Computed values

a-SiO2/a-InGaZnO4 stack, Zn atom (bonded to 5 O at 1.98 to 2.30 Å; 2.7 Å from the defect's centre; 0.2 Å into the amorphous InGaZnO4 from the interface) at an O vacancy with added F (charge +1; 2.1 Å into the amorphous SiO2 from the interface) in a stack by hybrid DFT (HSE06) (remark: one small model of the interface; includes a wider rearrangement of the stack; atoms move off their sites) => ground-state intrinsic atomic orbital charge q_IAO of Zn 1.56 e
a-Al2O3/a-InGaZn4O7 stack, Zn atom (bonded to 1 H at 1.80 Å and 3 O at 1.90 to 2.15 Å; bonded to the added H; 0.1 Å into the amorphous InGaZn4O7 from the interface) at an O vacancy with added 2 H (charge +2; 0.1 Å into the amorphous Al2O3 from the interface) in a stack by hybrid DFT (HSE06) (remark: one small model of the interface; includes a wider rearrangement of the stack; atoms move off their sites) => ground-state intrinsic atomic orbital charge q_IAO of Zn 1.49 e
a-HfO2/a-In3GaZn2O8 stack, Zn atom (bonded to 5 O at 1.90 to 2.16 Å; 6.9 Å into the amorphous In3GaZn2O8 from the interface) in a stack by hybrid DFT (HSE06) (remark: one small model of the interface) => ground-state intrinsic atomic orbital charge q_IAO of Zn 1.52 e